DFT results

[r²SCAN+rVV10] pristine (100) surface of TiN, reaction Ru(EtCp)2 → C14H17Ru* + H* (by C-H scission, with the H going to the surface's N; Ru(EtCp)2 = bis(ethylcyclopentadienyl)ruthenium), 1.16 nm² cell (remark: this method missed its lab check on barriers; crowded by its periodic images): TS energy relative to separated reactants = -0.11 eV
[rev-vdW-DF2//r²SCAN+rVV10] pristine Mo(110), reaction HfCl4 → HfCl3* + Cl* at a full inhibitor layer of aniline (bound by aniline → C6H6N* + ½ H2; 2.6 per nm²), 1.54 nm² cell (remark: not checked against measurements; an unconfirmed saddle; the inhibitors move aside, over an unknown barrier): TS energy relative to separated reactants = 0.44 eV, E_a from the adsorbed state = 0.97 eV, E_TS(inhibited) − E_TS(uninhibited), each at its best site = 3.28 eV
[rev-vdW-DF2//r²SCAN+rVV10] pristine W(110), reaction MoF6 → MoF5* + F* at a full inhibitor layer of pyridine (bound by pyridine → C5H4N* + ½ H2; 4.7 per nm²), 1.48 nm² cell (remark: not checked against measurements; from a constrained structure, not a true saddle; other bonds change too; the inhibitors move aside, over an unknown barrier; the top may be a constrained point on the way into the layer): TS energy relative to separated reactants = -0.22 eV, E_TS(inhibited) − E_TS(uninhibited), each at its best site = 2.39 eV
[ωB97M-V//r²SCAN+rVV10] amorphous Si3N4 surface with 4.3 NH2 nm⁻² and 4.3 NH nm⁻², reaction [C5H9O2]* + HfCl4 → Cl* + [C5H9O2]HfCl3 at a full inhibitor layer of pivalic acid (bound by tBuCOOH + NH2* → C5H9O2* + NH3; 3.4 per nm²), less one molecule per cell,, 1.16 nm² cell (remark: not checked against measurements; an unconfirmed saddle; its edge-sharing tetrahedra may be unusually reactive; one patch of a glass that a learned potential made; the slab has a lower form): TS energy relative to separated reactants = 0.23 eV, E_a from the adsorbed state = 1.94 eV
[ωB97M-V//r²SCAN+rVV10] amorphous SiO2 with 4.1 OH/nm², reaction Ru(dmbd)(CO)3 → Ru(dmbd)(CO)2* + CO (Ru(dmbd)(CO)3 = tricarbonyl(2,3-dimethylbutadiene)ruthenium) at a full inhibitor layer of acetic acid (bound by AcOH + OH* → C2H3O2* + H2O; 3.4 per nm²), less one molecule per cell,, 1.45 nm² cell (remark: not checked against measurements; one patch of a glass that a learned potential made; the slab has a lower form): TS energy relative to separated reactants = 0.80 eV, E_a from the adsorbed state = 1.58 eV, reaction energy from the separated reactants to the adsorbed products = 0.68 eV, reaction energy between isolated reactants and isolated products = 0.85 eV
[r²SCAN+rVV10] amorphous Al2O3 with 7.2 OH/nm², reaction O-H* + MoO2Cl2 → O-MoO2Cl* + HCl at a full inhibitor layer of ethanethiol (bound by EtSH + OH* → C2H5S* + H2O; 4.5 per nm²), less one molecule per cell,, 1.11 nm² cell (remark: not checked against measurements; one patch of a glass that a learned potential made; the slab has a lower form): TS energy relative to separated reactants = -0.58 eV, E_a from the adsorbed state = 0.59 eV, reaction energy from the separated reactants to the adsorbed products = -0.81 eV, reaction energy between isolated reactants and isolated products = -0.53 eV
[HSE06-D3(BJ)//r²SCAN+rVV10] amorphous HfO2 with 6.7 OH per nm², reaction O-H* + HfCpCl3 → O-Hf(C5H5)Cl2* + HCl (HfCpCl3 = trichloro(cyclopentadienyl)hafnium) at a full inhibitor layer of bis(dimethylamino)dimethylsilane (bound by SiMe2(NMe2)2 + H* → SiC4H12N* + C2H7N; 1.7 per nm²), 1.19 nm² cell (remark: not checked against measurements; from a constrained structure, not a true saddle; one patch of a glass that a learned potential made): TS energy relative to separated reactants = -0.56 eV, E_a from the adsorbed state = 0.19 eV, E_TS(inhibited) − E_TS(uninhibited), each at its best site = 0.85 eV
[r²SCAN+rVV10] bare Cu(111), reaction Ru(EtCp)2 → Ru(EtCp)* + EtCp* (Ru(EtCp)2 = bis(ethylcyclopentadienyl)ruthenium) at a full inhibitor layer of pyridine (bound by pyridine → C5H4N* + ½ H2; 4.7 per nm²), 1.48 nm² cell (remark: not checked against measurements; a surface atom is drawn up, over an unknown barrier; from a constrained structure, not a true saddle): TS energy relative to separated reactants = 3.75 eV, E_a from the adsorbed state = 4.37 eV, E_TS(inhibited) − E_TS(uninhibited), each at its best site = 3.88 eV